Relaxed structures from a DFT study of Co(CH3C(O)CC(CH3)O)(acac) adsorbed on Co/Si-terminated CoSi2(110)

They can include metastable forms and reference structures, such as a clean host or a free molecule. Learned potentials proposed many of the starting structures, and made any amorphous part.

A slab (C10Co41H13O4Si80), relaxed in rev-vdW-DF2 with the first 72 atoms held:
148
Lattice="13.1029 0 0 -4.3676 12.3535 0 0 0 25" pbc="T T F"
Co 0 0 6
Co 6.551 0 6
Si 2.184 0.772 6
Si 8.735 0.772 6
Si 0 2.316 6
Si 6.551 2.316 6
Co 2.184 3.088 6
Co 8.735 3.088 6
Si 4.368 3.861 6
Si 10.919 3.861 6
Si 2.184 5.405 6
Si 8.735 5.405 6
Co -2.184 6.177 6
Co 4.368 6.177 6
Si 0 6.949 6
Si 6.551 6.949 6
Si -2.184 8.493 6
Si 4.368 8.493 6
Co 0 9.265 6
Co 6.552 9.265 6
Si 2.184 10.037 6
Si 8.735 10.037 6
Si 0 11.581 6
Si 6.551 11.581 6
Co 3.276 0 7.891
Co 9.827 0 7.891
Si 5.46 0.772 7.891
Si 12.011 0.772 7.891
Si 3.276 2.316 7.891
Si 9.827 2.316 7.891
Co -1.092 3.088 7.891
Co 5.459 3.088 7.891
Si 1.092 3.861 7.891
Si 7.643 3.861 7.891
Si -1.092 5.405 7.891
Si 5.46 5.405 7.891
Co 1.092 6.177 7.891
Co 7.643 6.177 7.891
Si 3.276 6.949 7.891
Si 9.827 6.949 7.891
Si 1.092 8.493 7.891
Si 7.643 8.493 7.891
Co -3.276 9.265 7.891
Co 3.276 9.265 7.891
Si -1.092 10.037 7.891
Si 5.46 10.037 7.891
Si -3.276 11.581 7.891
Si 3.276 11.581 7.891
Co 0 0 9.783
Co 6.551 0 9.783
Si 2.184 0.772 9.783
Si 8.735 0.772 9.783
Si 0 2.316 9.783
Si 6.551 2.316 9.783
Co 2.184 3.088 9.783
Co 8.735 3.088 9.783
Si 4.368 3.861 9.783
Si 10.919 3.861 9.783
Si 2.184 5.405 9.783
Si 8.735 5.405 9.783
Co -2.184 6.177 9.783
Co 4.368 6.177 9.783
Si 0 6.949 9.783
Si 6.551 6.949 9.783
Si -2.184 8.493 9.783
Si 4.368 8.493 9.783
Co 0 9.265 9.783
Co 6.552 9.265 9.783
Si 2.184 10.037 9.783
Si 8.735 10.037 9.783
Si 0 11.581 9.783
Si 6.551 11.581 9.783
Co 9.821 0.002 11.617
Si 11.987 0.79 11.632
Co -1.095 3.095 11.617
Co 5.469 3.099 11.627
Co 1.1 6.177 11.631
Co 7.637 6.165 11.627
Co 3.278 9.258 11.631
Si 5.489 0.796 11.682
Si 3.286 2.336 11.692
Si 9.815 2.325 11.707
Si 7.661 3.849 11.714
Si 1.096 3.862 11.678
Si -1.078 5.396 11.66
Si 5.446 5.415 11.717
Si 3.293 6.937 11.717
Si 9.815 6.915 11.682
Si 1.099 8.488 11.686
Si 7.629 8.478 11.692
Si -1.061 10.015 11.74
Si 5.46 10.033 11.679
Si -3.312 11.609 11.729
Si 3.29 11.571 11.659
Co -3.272 9.271 11.756
Co -1.093 12.348 11.754
Co 6.672 0.017 13.514
Co 12.957 0.108 13.531
Si 2.08 0.816 13.535
Si 6.536 2.337 13.545
Co 2.181 3.138 13.535
Si 8.71 5.414 13.545
Co 10.943 6.06 13.516
Si -2.123 8.339 13.482
Co 6.505 9.253 13.535
Si 8.659 10.126 13.538
Si 0.171 11.573 13.478
Si 8.835 0.776 13.567
Si -0.001 2.39 13.55
Co 8.744 3.083 13.599
Si 4.397 3.832 13.556
Si 10.95 3.768 13.567
Si 2.173 5.444 13.551
Co 4.374 6.173 13.598
Si 0.014 6.898 13.561
Si 6.589 6.932 13.556
Si 4.329 8.49 13.551
Si 2.237 10.041 13.561
Si 6.486 11.56 13.551
Co 0.066 9.217 13.67
C -1.075 10.024 14.911
O 2.388 0.014 15.076
O 9.516 10.111 15.082
C -0.825 11.471 15.146
C -2.36 9.314 15.15
Co -3.749 11.932 15.74
H 4.594 0.494 16.429
H 9.79 7.867 16.431
C -2.4 8.481 16.426
C -0.053 11.783 16.423
O 0.618 1.258 16.451
H -0.066 3.873 16.485
H -1.522 7.824 16.485
H 0.856 11.17 16.483
H 5.055 11.27 16.48
O 7.758 11.413 16.454
C -0.388 1.832 17.025
C 6.901 12.196 17.025
C 11.497 1.197 17.288
H -2.407 9.142 17.309
H -0.681 11.572 17.305
C -0.157 3.267 17.403
C 5.605 11.537 17.399
H 10.705 1.772 17.766
H 0.795 3.361 17.945
H 5.804 10.599 17.938
H -0.975 3.667 18.014
H 4.975 12.192 18.013

A slab (C10Co41H13O4Si80, net moment 2.1 μB), relaxed in rev-vdW-DF2 with the first 72 atoms held:
148
Lattice="13.1029 0 0 -4.3676 12.3535 0 0 0 25" pbc="T T F"
Co 0 0 6
Co 6.551 0 6
Si 2.184 0.772 6
Si 8.735 0.772 6
Si 0 2.316 6
Si 6.551 2.316 6
Co 2.184 3.088 6
Co 8.735 3.088 6
Si 4.368 3.861 6
Si 10.919 3.861 6
Si 2.184 5.405 6
Si 8.735 5.405 6
Co -2.184 6.177 6
Co 4.368 6.177 6
Si 0 6.949 6
Si 6.551 6.949 6
Si -2.184 8.493 6
Si 4.368 8.493 6
Co 0 9.265 6
Co 6.552 9.265 6
Si 2.184 10.037 6
Si 8.735 10.037 6
Si 0 11.581 6
Si 6.551 11.581 6
Co 3.276 0 7.891
Co 9.827 0 7.891
Si 5.46 0.772 7.891
Si 12.011 0.772 7.891
Si 3.276 2.316 7.891
Si 9.827 2.316 7.891
Co -1.092 3.088 7.891
Co 5.459 3.088 7.891
Si 1.092 3.861 7.891
Si 7.643 3.861 7.891
Si -1.092 5.405 7.891
Si 5.46 5.405 7.891
Co 1.092 6.177 7.891
Co 7.643 6.177 7.891
Si 3.276 6.949 7.891
Si 9.827 6.949 7.891
Si 1.092 8.493 7.891
Si 7.643 8.493 7.891
Co -3.276 9.265 7.891
Co 3.276 9.265 7.891
Si -1.092 10.037 7.891
Si 5.46 10.037 7.891
Si -3.276 11.581 7.891
Si 3.276 11.581 7.891
Co 0 0 9.783
Co 6.551 0 9.783
Si 2.184 0.772 9.783
Si 8.735 0.772 9.783
Si 0 2.316 9.783
Si 6.551 2.316 9.783
Co 2.184 3.088 9.783
Co 8.735 3.088 9.783
Si 4.368 3.861 9.783
Si 10.919 3.861 9.783
Si 2.184 5.405 9.783
Si 8.735 5.405 9.783
Co -2.184 6.177 9.783
Co 4.368 6.177 9.783
Si 0 6.949 9.783
Si 6.551 6.949 9.783
Si -2.184 8.493 9.783
Si 4.368 8.493 9.783
Co 0 9.265 9.783
Co 6.552 9.265 9.783
Si 2.184 10.037 9.783
Si 8.735 10.037 9.783
Si 0 11.581 9.783
Si 6.551 11.581 9.783
Co 9.842 0.009 11.635
Co 5.476 3.058 11.617
Co 1.095 6.187 11.641
Co 7.636 6.175 11.624
Co 9.809 9.275 11.622
Co -1.086 12.347 11.627
Si 12.034 0.757 11.731
Si 3.295 2.307 11.668
Si 9.823 2.311 11.692
Co -1.073 3.092 11.724
Si 1.123 3.876 11.697
Si 7.649 3.859 11.677
Si -1.093 5.431 11.697
Si 5.45 5.388 11.694
Si 3.285 6.936 11.692
Si 9.823 6.953 11.687
Si 1.059 8.489 11.682
Si 7.628 8.494 11.696
Co 3.272 9.29 11.698
Si -1.105 10.031 11.692
Si 5.474 10.033 11.683
Si -3.294 11.604 11.726
Si 5.49 0.731 11.769
Si 3.263 11.634 11.754
Si 10.803 3.944 13.441
Si 2.07 10.059 13.425
Si 0.108 2.296 13.505
Si 6.525 2.332 13.545
Co 2.285 3.09 13.515
Co 8.699 3.094 13.531
Si 2.179 5.407 13.531
Si 0 6.948 13.536
Si 4.419 8.421 13.479
Si 6.528 11.551 13.521
Si 8.79 0.748 13.578
Si 2.236 0.771 13.583
Si 4.469 3.816 13.572
Si 8.685 5.431 13.573
Co 4.372 6.147 13.575
Co 10.895 6.219 13.562
Si 6.589 6.91 13.561
Si -2.255 8.543 13.554
Co 6.55 9.233 13.562
Co -0.044 9.266 13.563
Si 8.751 10.017 13.553
Si -0.102 11.607 13.582
Co 0.003 0.006 13.683
Co 2.15 12.329 13.782
O -0.614 2.813 15.007
Co 5.277 11.909 15.404
C 12.451 0.511 15.466
C 12.234 1.796 15.878
C 2.259 12.231 16.037
O 3.985 10.568 16.071
C 2.77 10.885 16.222
H 1.199 12.347 16.279
H 0.812 9.966 16.375
C 7.899 11.754 16.389
O 8.715 0.945 16.5
C 7.449 0.971 16.501
H 2.201 8.828 16.517
O 6.761 11.233 16.538
H -3.117 11.281 16.596
H 5.736 2.275 16.76
H 7.334 3.095 16.768
C 1.835 9.834 16.759
C 6.785 2.193 17.073
H 10.818 2.833 17.084
C 11.761 2.273 17.21
C 9.055 11.207 17.172
H 8.863 10.167 17.469
H -0.606 2.959 17.659
H 11.567 1.439 17.895
H 1.799 9.94 17.857
H -3.926 11.816 18.085
H 6.82 2.132 18.174

A slab (C10Co41H13O4Si80), relaxed in rev-vdW-DF2 with the first 72 atoms held:
148
Lattice="13.1029 0 0 -4.3676 12.3535 0 0 0 25" pbc="T T F"
Co 0 0 6
Co 6.551 0 6
Si 2.184 0.772 6
Si 8.735 0.772 6
Si 0 2.316 6
Si 6.551 2.316 6
Co 2.184 3.088 6
Co 8.735 3.088 6
Si 4.368 3.861 6
Si 10.919 3.861 6
Si 2.184 5.405 6
Si 8.735 5.405 6
Co -2.184 6.177 6
Co 4.368 6.177 6
Si 0 6.949 6
Si 6.551 6.949 6
Si -2.184 8.493 6
Si 4.368 8.493 6
Co 0 9.265 6
Co 6.552 9.265 6
Si 2.184 10.037 6
Si 8.735 10.037 6
Si 0 11.581 6
Si 6.551 11.581 6
Co 3.276 0 7.891
Co 9.827 0 7.891
Si 5.46 0.772 7.891
Si 12.011 0.772 7.891
Si 3.276 2.316 7.891
Si 9.827 2.316 7.891
Co -1.092 3.088 7.891
Co 5.459 3.088 7.891
Si 1.092 3.861 7.891
Si 7.643 3.861 7.891
Si -1.092 5.405 7.891
Si 5.46 5.405 7.891
Co 1.092 6.177 7.891
Co 7.643 6.177 7.891
Si 3.276 6.949 7.891
Si 9.827 6.949 7.891
Si 1.092 8.493 7.891
Si 7.643 8.493 7.891
Co -3.276 9.265 7.891
Co 3.276 9.265 7.891
Si -1.092 10.037 7.891
Si 5.46 10.037 7.891
Si -3.276 11.581 7.891
Si 3.276 11.581 7.891
Co 0 0 9.783
Co 6.551 0 9.783
Si 2.184 0.772 9.783
Si 8.735 0.772 9.783
Si 0 2.316 9.783
Si 6.551 2.316 9.783
Co 2.184 3.088 9.783
Co 8.735 3.088 9.783
Si 4.368 3.861 9.783
Si 10.919 3.861 9.783
Si 2.184 5.405 9.783
Si 8.735 5.405 9.783
Co -2.184 6.177 9.783
Co 4.368 6.177 9.783
Si 0 6.949 9.783
Si 6.551 6.949 9.783
Si -2.184 8.493 9.783
Si 4.368 8.493 9.783
Co 0 9.265 9.783
Co 6.552 9.265 9.783
Si 2.184 10.037 9.783
Si 8.735 10.037 9.783
Si 0 11.581 9.783
Si 6.551 11.581 9.783
Si 11.97 0.796 11.629
Co 12.007 3.096 11.61
Si 7.625 3.841 11.643
Co 1.096 6.179 11.616
Co 3.27 9.269 11.618
Co 5.442 12.332 11.625
Si 5.458 0.728 11.68
Si 3.269 2.319 11.683
Si 9.816 2.306 11.692
Co 5.481 3.048 11.736
Si 1.104 3.872 11.688
Si -1.079 5.404 11.678
Si 5.432 5.411 11.685
Co 7.622 6.185 11.702
Si 3.271 6.963 11.671
Si 9.869 6.961 11.676
Si 1.068 8.492 11.702
Si 7.598 8.52 11.739
Si -1.1 10.028 11.693
Si 5.473 10.011 11.739
Si -3.287 11.624 11.691
Si 3.264 11.573 11.688
Co -1.097 12.352 11.675
Co 9.799 9.279 11.761
Si 8.9 5.367 13.366
Co 13.022 0.16 13.479
Si 8.724 0.751 13.545
Si 2.115 0.87 13.494
Co 8.713 3.141 13.545
Co 2.241 3.176 13.548
Si 10.949 3.775 13.543
Si 2.213 5.486 13.545
Co 4.307 6.305 13.547
Si 2.153 9.967 13.539
Si 8.642 10.253 13.485
Si 0.005 11.51 13.533
Co 2.168 12.274 13.543
Si 6.571 2.176 13.637
Si 0.03 2.437 13.552
Si 4.437 3.908 13.568
Co -2.102 6.093 13.578
Si 0.045 6.892 13.554
Si -2.268 8.377 13.614
Si 4.308 8.592 13.571
Co -0.076 9.206 13.57
Si 6.493 11.624 13.569
Co 6.511 9.184 13.704
Si 6.996 6.938 13.812
O 5.876 5.96 14.713
C 7.06 3.6 14.796
C 5.818 4.47 14.945
O 9.674 8.298 14.993
Co 8.865 6.56 15.239
C 8.954 9.556 15.267
C 7.493 9.372 15.632
C 8.163 3.722 15.722
H 7.062 10.338 15.921
H -2.315 10.51 15.927
O 8.651 4.894 16.052
H 8.184 1.641 16.333
C -3.342 10.338 16.288
C 5.285 4.352 16.371
H 4.338 4.905 16.468
C 7.062 8.329 16.52
H -3.808 11.319 16.467
C 8.593 2.61 16.646
H 5.098 3.298 16.624
H 9.688 2.548 16.716
O 7.694 7.237 16.67
H 5.095 7.674 17.026
H 6.016 4.775 17.08
H 5.305 9.451 17.127
H -3.297 9.783 17.241
C 5.789 8.483 17.304
H 8.203 2.851 17.651
H 6.012 8.368 18.376

A slab (C10Co41H13O4Si80, net moment 2.8 μB), relaxed in rev-vdW-DF2 with the first 72 atoms held:
148
Lattice="13.1029 0 0 -4.3676 12.3535 0 0 0 25" pbc="T T F"
Co 0 0 6
Co 6.551 0 6
Si 2.184 0.772 6
Si 8.735 0.772 6
Si 0 2.316 6
Si 6.551 2.316 6
Co 2.184 3.088 6
Co 8.735 3.088 6
Si 4.368 3.861 6
Si 10.919 3.861 6
Si 2.184 5.405 6
Si 8.735 5.405 6
Co -2.184 6.177 6
Co 4.368 6.177 6
Si 0 6.949 6
Si 6.551 6.949 6
Si -2.184 8.493 6
Si 4.368 8.493 6
Co 0 9.265 6
Co 6.552 9.265 6
Si 2.184 10.037 6
Si 8.735 10.037 6
Si 0 11.581 6
Si 6.551 11.581 6
Co 3.276 0 7.891
Co 9.827 0 7.891
Si 5.46 0.772 7.891
Si 12.011 0.772 7.891
Si 3.276 2.316 7.891
Si 9.827 2.316 7.891
Co -1.092 3.088 7.891
Co 5.459 3.088 7.891
Si 1.092 3.861 7.891
Si 7.643 3.861 7.891
Si -1.092 5.405 7.891
Si 5.46 5.405 7.891
Co 1.092 6.177 7.891
Co 7.643 6.177 7.891
Si 3.276 6.949 7.891
Si 9.827 6.949 7.891
Si 1.092 8.493 7.891
Si 7.643 8.493 7.891
Co -3.276 9.265 7.891
Co 3.276 9.265 7.891
Si -1.092 10.037 7.891
Si 5.46 10.037 7.891
Si -3.276 11.581 7.891
Si 3.276 11.581 7.891
Co 0 0 9.783
Co 6.551 0 9.783
Si 2.184 0.772 9.783
Si 8.735 0.772 9.783
Si 0 2.316 9.783
Si 6.551 2.316 9.783
Co 2.184 3.088 9.783
Co 8.735 3.088 9.783
Si 4.368 3.861 9.783
Si 10.919 3.861 9.783
Si 2.184 5.405 9.783
Si 8.735 5.405 9.783
Co -2.184 6.177 9.783
Co 4.368 6.177 9.783
Si 0 6.949 9.783
Si 6.551 6.949 9.783
Si -2.184 8.493 9.783
Si 4.368 8.493 9.783
Co 0 9.265 9.783
Co 6.552 9.265 9.783
Si 2.184 10.037 9.783
Si 8.735 10.037 9.783
Si 0 11.581 9.783
Si 6.551 11.581 9.783
Si -1.198 10.223 11.493
Co 9.755 0.037 11.628
Si 5.435 0.791 11.631
Si 3.364 2.385 11.588
Co 12.027 2.991 11.617
Co 5.525 3.1 11.638
Co 7.609 6.23 11.609
Si 1.203 8.422 11.578
Si 11.97 0.689 11.721
Si 9.813 2.343 11.717
Si 1.07 3.773 11.683
Si 7.699 3.937 11.663
Si -1.153 5.279 11.688
Si 5.457 5.426 11.702
Si 3.277 6.926 11.675
Si 9.806 6.887 11.692
Si 7.674 8.536 11.693
Co -3.186 9.203 11.657
Si 5.48 10.1 11.681
Si -3.348 11.539 11.725
Co 3.215 0.112 11.794
Co 1.031 6.121 11.777
Co 3.299 9.3 11.775
Si 3.213 11.653 11.76
Co -0.27 9.068 13.114
Co 2.242 2.819 13.426
Si 6.705 2.566 13.516
Si 2.213 5.131 13.548
Co 4.345 6.242 13.549
Co 6.73 9.524 13.542
Si 1.987 10.089 13.492
Si -0.08 11.324 13.501
Co 6.356 0.158 13.578
Si 8.673 0.904 13.58
Si -0.013 2.105 13.587
Co 8.864 3.332 13.587
Si 4.38 3.889 13.572
Co 10.67 5.81 13.559
Si -0.289 6.738 13.587
Si 6.538 7.099 13.571
Si 4.575 8.648 13.62
Co 8.538 12.043 13.609
Si 11.16 3.581 13.689
Si 8.402 5.581 13.685
Si -2.352 8.144 13.725
Si 8.986 9.793 13.682
Si 6.243 11.754 13.689
Si 1.986 0.516 13.752
H 2.244 7.595 13.752
C 2.852 7.208 14.583
O 2.27 9.504 15.111
C -0.946 12.012 15.085
O 5.454 0.887 15.206
C 1.886 6.186 15.16
O 0.507 6.768 15.168
C 3.371 8.509 15.172
Co 0.188 8.779 15.307
C 4.283 0.711 15.655
C -1.437 11.092 16.142
O -0.87 9.984 16.346
H -3.517 10.992 16.43
H 3.177 5.169 16.54
C 2.149 5.559 16.506
H 2.878 2.036 16.607
H 4.758 7.761 16.635
C 3.98 8.535 16.552
H 1.451 4.728 16.689
C 3.859 1.578 16.806
H 4.438 9.514 16.753
H 1.543 0.14 17.049
H 4.607 2.364 16.963
C -2.643 11.416 16.964
H 2.029 6.295 17.317
H 3.215 8.345 17.323
H 3.774 0.978 17.727
H -2.583 10.94 17.951

A slab (C10Co41H13O4Si80), relaxed in rev-vdW-DF2 with the first 72 atoms held:
148
Lattice="13.1029 0 0 -4.3676 12.3535 0 0 0 25" pbc="T T F"
Co 0 0 6
Co 6.551 0 6
Si 2.184 0.772 6
Si 8.735 0.772 6
Si 0 2.316 6
Si 6.551 2.316 6
Co 2.184 3.088 6
Co 8.735 3.088 6
Si 4.368 3.861 6
Si 10.919 3.861 6
Si 2.184 5.405 6
Si 8.735 5.405 6
Co -2.184 6.177 6
Co 4.368 6.177 6
Si 0 6.949 6
Si 6.551 6.949 6
Si -2.184 8.493 6
Si 4.368 8.493 6
Co 0 9.265 6
Co 6.552 9.265 6
Si 2.184 10.037 6
Si 8.735 10.037 6
Si 0 11.581 6
Si 6.551 11.581 6
Co 3.276 0 7.891
Co 9.827 0 7.891
Si 5.46 0.772 7.891
Si 12.011 0.772 7.891
Si 3.276 2.316 7.891
Si 9.827 2.316 7.891
Co -1.092 3.088 7.891
Co 5.459 3.088 7.891
Si 1.092 3.861 7.891
Si 7.643 3.861 7.891
Si -1.092 5.405 7.891
Si 5.46 5.405 7.891
Co 1.092 6.177 7.891
Co 7.643 6.177 7.891
Si 3.276 6.949 7.891
Si 9.827 6.949 7.891
Si 1.092 8.493 7.891
Si 7.643 8.493 7.891
Co -3.276 9.265 7.891
Co 3.276 9.265 7.891
Si -1.092 10.037 7.891
Si 5.46 10.037 7.891
Si -3.276 11.581 7.891
Si 3.276 11.581 7.891
Co 0 0 9.783
Co 6.551 0 9.783
Si 2.184 0.772 9.783
Si 8.735 0.772 9.783
Si 0 2.316 9.783
Si 6.551 2.316 9.783
Co 2.184 3.088 9.783
Co 8.735 3.088 9.783
Si 4.368 3.861 9.783
Si 10.919 3.861 9.783
Si 2.184 5.405 9.783
Si 8.735 5.405 9.783
Co -2.184 6.177 9.783
Co 4.368 6.177 9.783
Si 0 6.949 9.783
Si 6.551 6.949 9.783
Si -2.184 8.493 9.783
Si 4.368 8.493 9.783
Co 0 9.265 9.783
Co 6.552 9.265 9.783
Si 2.184 10.037 9.783
Si 8.735 10.037 9.783
Si 0 11.581 9.783
Si 6.551 11.581 9.783
Si 11.983 0.763 11.641
Co -1.073 3.075 11.647
Co 1.122 6.151 11.633
Co 7.694 6.157 11.596
Co 3.241 9.283 11.594
Si 5.411 10.022 11.638
Co 5.45 12.344 11.633
Co 3.227 0.01 11.715
Si 5.451 0.789 11.698
Si 9.832 2.298 11.685
Si 3.276 2.361 11.733
Si 7.675 3.848 11.725
Si 1.149 3.856 11.729
Si -1.072 5.407 11.691
Si 5.508 5.463 11.666
Si 9.855 6.931 11.7
Si 3.268 6.988 11.652
Si 7.606 8.444 11.684
Si 1.066 8.476 11.688
Si -1.099 10.026 11.684
Si -3.377 11.592 11.713
Si 3.266 11.598 11.674
Co 5.451 3.126 11.75
Co 9.77 9.29 11.77
Si 2.067 0.739 13.438
Si -2.101 8.412 13.431
Si 0.007 2.49 13.549
Co 8.844 3.07 13.54
Si 4.362 4.157 13.498
Si 8.759 5.403 13.542
Co 4.478 6.491 13.486
Co 6.325 9.084 13.508
Si 8.495 10.053 13.51
Si 0.053 11.508 13.495
Co 2.207 12.315 13.507
Co 12.871 0.022 13.608
Si 8.761 0.751 13.605
Si 6.62 2.282 13.556
Si 10.988 3.858 13.581
Si 2.266 5.526 13.588
Co -2.132 6.155 13.573
Si 6.753 6.828 13.598
Si 0.084 6.882 13.578
Co -0.005 9.216 13.561
Si 2.153 10.023 13.55
Si 6.356 11.42 13.565
Co 2.255 3.103 13.712
Si 4.088 8.703 13.701
H 3.987 1.581 15.061
O 6.063 2.683 15.103
Co 0.955 1.333 15.191
C 4.894 3.511 15.228
O 9.071 9.87 15.167
C 3.651 2.61 15.259
C 8.378 12.101 15.582
C 8.804 10.847 16.03
C 2.567 2.582 16.236
H 6.065 5.02 16.191
C 5.122 4.482 16.366
H 2.193 4.726 16.432
H 4.317 5.225 16.442
C 12.031 0.672 16.471
O 12.428 1.862 16.474
H 9.95 0.346 16.569
O 2.171 1.414 16.664
C 2.049 3.787 16.98
H 0.981 3.651 17.194
C 10.816 0.282 17.254
H 5.201 3.936 17.321
C 9.07 10.471 17.449
H -2.976 10.172 17.54
H 6.497 11.598 17.609
H 8.464 9.595 17.735
H 2.579 3.851 17.945
H 10.651 0.979 18.085
H 8.888 11.302 18.139
